Computed values

* ZrSn5O3 (space group P31m): r2SCAN calculated band gap 0.00 eV